Formula & Theory & Remark & Adsorption energy at the step foot, relative to the free atom (negative = bound) [eV] \\
\hline
a single Cu adatom at an A step (with a square microfacet), with Ti in every second site of its edge, of Cu(111) & DFT-PBEsol & the same calculation in r2SCAN+rVV10 missed its lab check on metal adatoms; the added element's arrangement is assumed & -3.892 \\
a single Rh adatom at an A step (with a square microfacet), with Mg in every second site of its edge, of Rh(111) & DFT-PBEsol & the same calculation in r2SCAN+rVV10 missed its lab check on metal adatoms; the adatom is metastable, as it's lower once it enters or rearranges the surface; the added element's arrangement is assumed & -6.181 \\
one adsorbed Ir atom at a B-type step (triangular microfacet) of Ir(111) with an alternating Ir–Cu step edge & r2SCAN+rVV10 & this method missed its lab check on metal adatoms; the adatom is metastable, as it's lower once it enters or rearranges the surface; the program warned about an electronic state; the added element's arrangement is assumed & -6.448 \\